Simulation summary

monoclinic Cd5SSeTe3 (space group No. 8) by r2SCAN -> directionally averaged hole effective mass (harmonic mean) 0.442 m_0